Simulation summary

r2SCAN+rVV10 run on amorphous SiO2 surface bearing 4.1 OH groups per nm², reaction O-[C6H15Si]* + MoCl5 → O-MoCl4* + [C6H15Si]Cl at a full inhibitor layer of butyl(dimethylamino)dimethylsilane (bound by SiMe2(nBu)(NMe2) + H* → SiC6H15* + C2H7N; 2.1 per nm²), 1.45 nm² cell (remark: not checked against measurements; an unconfirmed saddle; one patch of a glass that a learned potential made; the slab has a lower form) finished: transition-state energy referenced to the reactants at infinite separation = 1.64 eV, activation barrier from the adsorbed state = 2.31 eV
optB88-vdW//r2SCAN+rVV10 run on clean (0001) surface of ruthenium, reaction HfCp(NMe2)3 → C11H22HfN3* + H* (by C-H scission; HfCp(NMe2)3 = (cyclopentadienyl)tris(dimethylamido)hafnium) at a full inhibitor layer of acetylacetone (enol) (bound by Hacac → C5H7O2* + ½ H2; 2.5 per nm²), 1.57 nm² cell (remark: not checked against measurements; the inhibitors move aside, over an unknown barrier) finished: transition-state energy referenced to the reactants at infinite separation = 0.18 eV, activation barrier from the adsorbed state = 1.39 eV, inhibitor-induced shift in transition-state energy (inhibited minus uninhibited surface, each at its best site) = 2.35 eV, energy of the adsorbed products relative to the separated reactants = -0.11 eV
ωB97M-V//r2SCAN+rVV10 run on amorphous Si3N4, surface groups: 4.3 NH2/nm² + 4.3 NH/nm², reaction [C4H11N]* + HfCl4 → [C4H11N]·HfCl4 at a full inhibitor layer of butylamine (bound by BuNH2 → C4H11N*; 1.7 per nm²), less one molecule per cell,, 1.16 nm² cell (remark: not checked against measurements; its edge-sharing tetrahedra may be unusually reactive; one patch of a glass that a learned potential made; the reference layer relaxed to a lower form; the slab has a lower form) finished: transition-state energy referenced to the reactants at infinite separation = -0.60 eV, activation barrier from the adsorbed state = 2.33 eV, energy of the adsorbed products relative to the separated reactants = -0.76 eV, reaction energy from the separated reactants to the separated products = 0.69 eV
r2SCAN+rVV10 run on amorphous Al2O3 surface bearing 7.2 OH groups per nm², reaction Mo(C6H6)2 → Mo(C6H6)* + C6H6 at a full inhibitor layer of acetic acid (bound by AcOH + OH* → C2H3O2* + H2O; 5.4 per nm²), less one molecule per cell,, 1.11 nm² cell (remark: not checked against measurements; a lower path may exist; a structure isn't fully relaxed; an unconfirmed saddle; one patch of a glass that a learned potential made; the reference layer relaxed to a lower form; the slab has a lower form) finished: transition-state energy referenced to the reactants at infinite separation = 0.93 eV, inhibitor-induced shift in transition-state energy (inhibited minus uninhibited surface, each at its best site) = 0.02 eV
optB88-vdW//r2SCAN+rVV10 run on clean (110) surface of tungsten, reaction [C2H3O2]* + HfCp(NMe2)3 → NMe2* + [C2H3O2]Hf(C5H5)(NMe2)2* (HfCp(NMe2)3 = (cyclopentadienyl)tris(dimethylamido)hafnium) at a full inhibitor layer of acetic acid (bound by AcOH → C2H3O2* + ½ H2; 7.4 per nm²), less one molecule per cell,, 1.48 nm² cell (remark: not checked against measurements; from a constrained structure, not a true saddle) finished: transition-state energy referenced to the reactants at infinite separation = 6.00 eV, activation barrier from the adsorbed state = 6.67 eV